Calculated properties

formula; space group; case; functional; remark; result
HgTe; P3_221; Mg_{Hg}, dopant: Mg, 16.7%; PBEsol+D3; -; theoretical energy of the lowest unoccupied state relative to the highest occupied state 0.170 eV
Al3Ga3As2Sb4; Pmm2; V_{Al}× (next to 2 As and 2 Sb), 24-atom supercell; DFT-PBEsol; -; theoretical energy of the lowest unoccupied state relative to the highest occupied state 0.000 eV
Pb5Sn2Se7; C2/m; N substituting for Se (site 4 of 4), 1 in 14; DFT-PBEsol; -; theoretical energy of the lowest unoccupied state relative to the highest occupied state 0.000 eV
ordered GaP0.5As0.5; R3; Hg_{Ga} (site 3 of 4), dopant: Hg, 6.25%; DFT-HSE06; -; theoretical energy of the lowest unoccupied state relative to the highest occupied state 0.000 eV
GaAgTe2; I-42d; Ru_{Ag}, on 1 of 8 sublattice sites; AK13; -; theoretical energy of the lowest unoccupied state relative to the highest occupied state 0.000 eV
Sc4S5Se; C2/m; -; DFT (LDA); -; theoretical energy of the lowest unoccupied state relative to the highest occupied state 0.000 eV
NbAs; I4_1md; Mn_{As}, on 1 of 18 sublattice sites; DFT-HSE06; doubtful: the moment doesn't fit the electron count, so bands are partly filled on this k-mesh; "theoretical energy of the lowest unoccupied state relative to the highest occupied state 0.000 eV; net spin magnetisation per cell 3.5 Bohr magnetons; largest on-site spin moment 4.056 Bohr magnetons"
ordered In0.5Ga0.5P0.5Sb0.5; P3m1; -; BEEF-vdW; -; theoretical energy of the lowest unoccupied state relative to the highest occupied state 0.000 eV
MnAg2Cl5; P1; -; HSE03; -; "theoretical energy of the lowest unoccupied state relative to the highest occupied state 1.415 eV; largest on-site spin moment 3.771 Bohr magnetons"
SrGe2O5; P-1; neutral Ge vacancy (site 3 of 3), 48-atom cell; DFT-HSE06; -; "theoretical energy of the lowest unoccupied state relative to the highest occupied state 2.334 eV; net spin magnetisation per cell 2 Bohr magnetons; largest on-site spin moment 0.741 Bohr magnetons"
In4N2PAs; P-42m; S_{P}, on 1 of 4 sublattice sites; DFT-HSE06; -; theoretical energy of the lowest unoccupied state relative to the highest occupied state 0.000 eV
Bi2PdRuHf2; Fdd2; -; GAM; -; theoretical energy of the lowest unoccupied state relative to the highest occupied state 0.185 eV
ordered In0.625Ga0.375Se0.625S0.375; Cm; Cd_{In} (site 3 of 5), dopant: Cd, 20%; rev-vdW-DF2; -; theoretical energy of the lowest unoccupied state relative to the highest occupied state 0.000 eV
Ge7Si; P21/m; neutral Ge vacancy (site 2 of 7), 64-atom cell; DFT-r2SCAN; -; theoretical energy of the lowest unoccupied state relative to the highest occupied state 0.000 eV
In2NP; Pmm2; S_{N} (site 2 of 2), on 1 of 6 sublattice sites; DFT-HSE06; -; theoretical energy of the lowest unoccupied state relative to the highest occupied state 0.000 eV
SC16 GaAs; Pa-3; Sb substituting for Ga, 1 in 32; DFT-PBEsol; -; theoretical energy of the lowest unoccupied state relative to the highest occupied state 0.000 eV
Nb4Ba5O15; P-3m1; Cd_{Nb} (3-fold site), on 1 of 4 sublattice sites; DFT-HSE06; -; "theoretical energy of the lowest unoccupied state relative to the highest occupied state 2.002 eV; net spin magnetisation per cell 3 Bohr magnetons; largest on-site spin moment 0.851 Bohr magnetons"
Sn2Pb5S7; P-1; V_{Pb}× (site 3 of 3), 28-atom supercell; vdW-DF3-opt2; -; theoretical energy of the lowest unoccupied state relative to the highest occupied state 0.000 eV
ordered Mg0.25Hg0.75Se; I-42m; In_{Hg} (site 1 of 2), on 1 of 12 sublattice sites; vdW-DF3-opt1; -; theoretical energy of the lowest unoccupied state relative to the highest occupied state 0.000 eV
ferroelectric TaLiO3; -; Re_{Li}, on 1 of 8 sublattice sites; DFT-HSE06; -; theoretical energy of the lowest unoccupied state relative to the highest occupied state 2.449 eV
L12 SnPd3; -; Au_{Sn}, dopant: Au, 25%; vdW-DF3-opt1; -; theoretical energy of the lowest unoccupied state relative to the highest occupied state 0.000 eV
ordered HgS0.25Se0.5Te0.25; I-42m; Se_{S}×, 32-atom supercell; sX-LDA; -; theoretical energy of the lowest unoccupied state relative to the highest occupied state 0.000 eV
AlBeNa4Si4O12Cl; I-4; V_{Si}×, 46-atom supercell; SCAN0; -; "theoretical energy of the lowest unoccupied state relative to the highest occupied state 3.277 eV; net spin magnetisation per cell 4 Bohr magnetons; largest on-site spin moment 0.912 Bohr magnetons"
rutile SnO2; -; Cr_{Sn}, on 1 of 8 sublattice sites; DFT-r2SCAN; -; theoretical energy of the lowest unoccupied state relative to the highest occupied state 0.586 eV
Bi2O2Te; I4/mmm; Sb_{Te}, on 1 of 5 sublattice sites; DFT-HSE06; -; theoretical energy of the lowest unoccupied state relative to the highest occupied state 0.000 eV
ordered Mg0.5Zn0.5S0.75Te0.25; P3m1; Zn_{i}×, 32-atom supercell; PBEsol+D3(BJ); -; theoretical energy of the lowest unoccupied state relative to the highest occupied state 0.000 eV
TiAuAl; F-43m; Hg substituting for Al, 1 in 8; DFT-HSE06; -; theoretical energy of the lowest unoccupied state relative to the highest occupied state 0.000 eV
In3Ga2AlSb6; P-4m2; -; mBEEF; -; theoretical energy of the lowest unoccupied state relative to the highest occupied state 0.109 eV
GeBiTe3; P-1; P_{Ge}, on 1 of 6 sublattice sites; DFT-HSE06; -; theoretical energy of the lowest unoccupied state relative to the highest occupied state 0.000 eV
rock salt SnSe; Fm-3m; Nb_{Sn}, dopant: Nb, 12.5%; optB88-vdW; doubtful: the moment doesn't fit the electron count, so bands are partly filled on this k-mesh; theoretical energy of the lowest unoccupied state relative to the highest occupied state 0.000 eV
rhombohedral double perovskite TaBiBa2O6; -; Pd_{Ta}, on 1 of 4 sublattice sites; DFT-HSE06; -; theoretical energy of the lowest unoccupied state relative to the highest occupied state 0.000 eV
ordered In0.875Ga0.125P0.5As0.5; R3m; P_{i}×, 48-atom supercell; DFT-HSE06; -; theoretical energy of the lowest unoccupied state relative to the highest occupied state 0.000 eV